[HSE12] Sc6PtTe2 (space group P-62m), (10-10) surface, 6.7 Å film: calculated electronic band gap = 0.00 eV
[r2SCAN+D3(BJ)-ATM] Ga2ZnMgSr (space group I-4m2): average volume per atom = 21.5 Å^3/atom
[r2SCAN+D3(BJ)+SOC] CuGeAsS (space group R3m), P incorporated on the As sublattice (P(As)), 12.5% P doping: N(E) within ~0.4 eV of EF = 0.085 states/eV per atom
[PBEsol] Pd6Ge2Sb (space group P-62m) (remark: without LO-TO splitting): ω_max(Γ) = 226 cm^-1
[HSE06] Cs2TlSb (space group Imm2), As substituting for Sb, 1 in 9 (remark: doubtful: it includes the strain energy of another functional's geometry): ΔE_sub = 0.16 eV
[r2SCAN] MgYAg2 (space group P4/mmm): N(E) within ~0.4 eV of EF = 0.545 states/eV per atom, Hill shear modulus = 27.28 GPa, Hill Young's modulus EH = 72.08 GPa, elastic stiffness constant C11 = 86.12 GPa, elastic stiffness constant C12 = 53.23 GPa, elastic stiffness constant C13 = 56.50 GPa
[PET-OMat-S (machine-learned potential)] In2Pd2RuMg3Ge (space group Amm2): Hill shear modulus = 30.06 GPa, Hill Young's modulus EH = 80.53 GPa, highest Gamma-point phonon wavenumber of the calculated cell = 260.6 cm^-1, excess enthalpy over a mechanical mixture of P-62m Mg3RuPd2Ge3 and P-62m Mg3RuPd2In3 = -11.08 meV atom⁻¹, Poisson's ratio νH in the Hill approximation = 0.339, polycrystalline longitudinal sound velocity = 4.199 km s⁻¹
[PBEsol] InNi5P (space group P4/mmm), neutral In vacancy defect (Vac(In)), 28-atom supercell, referenced to the pure elements: ΔEf = 3.22 eV
[PET-MAD-S 1.6+D3(BJ) (machine-learned potential)] VAgK2S4 (010) (space group Fddd), 12.8-Å-thick slab: E_surf = 0.41 J m-2
[HSE03] InIr (010) (space group C2/m), 8.9-Å-thick slab: work function = 4.62 eV
[r2SCAN] Pd5La3Si (space group C2/m), Cu incorporated on the Pd sublattice (Cu(Pd)) (12-fold site), substituted fraction x = 1/20: N(E) within ~0.4 eV of EF = 0.482 states/eV per atom
[optPBE-vdW] Al8MoW2 (space group C2/m) (remark: doubtful: the average over energy may be far from the value at the Fermi level itself, and can even change the other way): N(E) within ~0.4 eV of EF = 0.221 states/eV per atom
[PBEsol] TaRb3S2Se2 (space group Fmm2), neutral Rb vacancy defect (Vac(Rb)) (next to 4 S and 2 Se), 32-atom supercell, referenced to the pure elements (remark: doubtful): ΔEf = 3.54 eV
[r2SCAN] Ga3B5N4As4 (space group Cm), neutral N vacancy defect (Vac(N)) (site 1 of 4), 32-atom supercell, referenced to the pure elements (remark: doubtful): ΔEf = 1.83 eV
[HSE06] Ga3PAsSb (space group P3m1), Ge incorporated on the P sublattice (Ge(P)) (site 1 of 2), substituted fraction x = 1/8: ΔE_sub = 1.09 eV
[HSE06] La2AgZn4Ge3 (space group C222), In substituting for Ge (4-fold site), 1 in 9 (remark: doubtful: it includes the strain energy of another functional's geometry): ΔE_sub = 0.02 eV